[DFT-PBEsol] Mo3Se2STe3, 2D sheet (remark: doubtful): electron band mass = 0.65 m_e
[DFT (LDA)] ordered Sb2S0.5Se1.5Te (#8), 2D sheet, 1 layer (remark: doubtful): electron band mass = 0.11 m_e
[DFT-r2SCAN] PdPt7Se8 (Pm) (remark: doubtful: it includes the strain energy of another functional's geometry): E_mix (ref. PdSe and PtSe, both P42/m) = -1.492 meV/atom
[DFT-HSE06] LuF3 (P-3m1), (11-20) surface, 7.7 Å film: VBM depth below vacuum = 10.4 eV
[DFT-PBEsol] ZrBeB (#187), (11-20) face, 8.5 Å film: work function = 3.8 eV
[PET-MAD-S 1.6 (machine-learned potential)] NbVN2 (P-6m2): V/N = 10 Å³ per atom
[MS2] Hf4TaC5 (I4/m): average DOS within approximately ±0.4 eV of the Fermi level = 0.177 states/eV per atom
[WC] Ta3Nb2C5 (C2/m), W substituting for Ta (site 1 of 2), 11.1% W: average DOS within approximately ±0.4 eV of the Fermi level = 0.339 states/eV per atom
[SevenNet-0 (machine-learned potential)] Ga6P3As2Sb (#156): E_f = -0.3 eV per atom
[PBE+D3(BJ)] SbVSe4 (P2/m) (remark: doubtful: the cell's symmetry or starting geometry may have kept it from a lower structure): average DOS within approximately ±0.2 eV of the Fermi level = 0.590 states/eV per atom, near-EF spin polarization = 43.77 %, largest atomic spin magnetic moment = 0.786 μ_B
[DFT-r2SCAN] VNbO4 (#109), (110) face, 9.4 Å film: calculated band-gap energy = 0.0 eV
[PBEsol+U] Ti2N2O (#36), (010) face, 9.1 Å film: electron affinity (EA) = 2.1 eV
[DFT-PBE] TiAl (titanium monoaluminide) (#187): average DOS within approximately ±0.2 eV of the Fermi level = 1.251 states/eV per atom, avg. Fermi velocity vF = 2.948 10⁵ m/s
[DFT-PBE] Pd4Se5S3 (R3) (remark: doubtful: the average over energy may be far from the value at the Fermi level itself, and can even change the other way): average DOS within approximately ±0.4 eV of the Fermi level = 0.562 states/eV per atom
[DFT-PBEsol] ordered YTa0.5Nb0.5O4 (#5), neutral oxygen interstitial, 24-atom cell: maximum host-atom displacement = 0.581 angstrom
[DFT-PBE] TaInO2S2 (#65), (100) face, 10.1 Å film: average distance from each atom to its closest neighbor = 2.134 angstrom, slab thickness d between the centres of the outermost atoms = 9.354 angstrom, minimum atomic pair distance r_min = 1.867 angstrom
[DFT-PBE] In4GaAs2Bi3 (#119), (100) face, 4.6 Å film: surface energy σ = 0.2 J m⁻²
[MACE-MPA-0 (machine-learned potential)] Sn3Ge3P7N (#174): E_f = 0.1 eV per atom
[rev-vdW-DF2] SnMoSe4 (P-6m2), In substituting for Sn, 1 in 4: cell length a = 3.530 angstrom, lattice parameter c = 12.70 angstrom, average distance from the impurity site to the 6 nearest atoms = 2.718 angstrom, relative change in volume per atom = -0.355 %
[LAK] ordered Hf0.75Ti0.25N (#221), niobium substitutional on titanium, 1 in 4 (remark: doubtful: it includes the strain energy of another functional's geometry): ΔE_sub = 1.4 eV
[DFT-r2SCAN] Al2CS (#160): electron band mass = 0.33 m_e
[DFT (LDA)] SnMg3 (#194), (0001) face, 10.3 Å film: work function = 3.8 eV
[DFT-PBE] ordered Hf0.5Ti0.5GeO4 (#119), gallium substitutional on germanium (site 1 of 2), 1 in 4: net spin magnetic moment per cell = 1 μ_B, largest atomic spin magnetic moment = 0.107 μ_B
[DFT-PBEsol] ordered Sn0.6Ge0.4 (#127), (100) face, 8.0 Å film (remark: doubtful: it includes the strain energy of another functional's geometry): surface energy σ = 0.6 J m⁻²
[PBE+D3(BJ)] ordered GaSe0.5S0.5 (#160), neutral vacancy on the sulfur sublattice, 52-atom cell, from the pure elements: formation enthalpy = 3.2 eV
[r²SCAN+D3(BJ)] 4H-niobium(IV) selenide (#187), neutral vacancy on the selenium sublattice (site 3 of 4), 36-atom cell (remark: doubtful): average DOS within approximately ±0.4 eV of the Fermi level = 0.650 states/eV per atom
[DFT-PBEsol] Nb2ZrBa3O9 (#164), bismuth substitutional on niobium, 16.7% Bi: average DOS within approximately ±0.4 eV of the Fermi level = 0.185 states/eV per atom
[DFT-PBE] ordered Hf0.2Zr0.8O2 (#87), neutral vacancy on the oxygen sublattice (next to 4 Zr), 45-atom cell: average outward displacement of the defect's nearest neighbors = 0.183 angstrom, maximum host-atom displacement = 0.496 angstrom
[revPBE] Ti3Se2O4 (#5), neutral oxygen interstitial, 27-atom cell, from the pure elements (remark: doubtful: it includes the strain energy of another functional's geometry): formation enthalpy = -2.7 eV
[DFT (LDA)] Al2S3 (dialuminum trisulfide) (#167): calculated widest gap in the density of states around EF = 2.323 eV, calculated occupied-unoccupied gap = 2.323 eV; vs experiment: Al2S3 (wurtzite): band gap 4.1 eV (298 K)
[DFT (LDA)] WMo2S6, neutral W vacancy in a sheet, 36-atom cell: VBM depth below vacuum = 5.8 eV
[HSE06@PBE] B1 barium monoselenide, (110) face, 11.6 Å film: calculated direct band gap = 2.363 eV; vs experiment: bulk BaSe (NaCl structure, Fm-3m): smallest direct gap 3.66 eV (2 K, at X)